ScLiO2 (P4_12_12), (001) face, 9.9 Å thick film
functional: DFT-PBEsol
specific surface energy: 1.26 J/m2